| Formula | Case | Functional | Beta angle of the monoclinic unit cell [deg] | Cell volume normalised by the number of cation sites [Å^3] |
|---|---|---|---|---|
| monoclinic (P21/c) HfO2 with S on 1.56% of the anion sites | stress-free, Hf32O63S cell | r2SCAN+rVV10 | 99.0 | 34.33 |
| P21/c-phase Hf0.5Zr0.5O2 with 6.25% of the cation sites taken by Al and 3.12% of the anion sites taken by Cl | relaxed lattice parameters and positions (zero stress), one Hf15Zr15Al2O62Cl2 SQS, no configurational averaging | r2SCAN+rVV10 | 98.9 | 35.07 |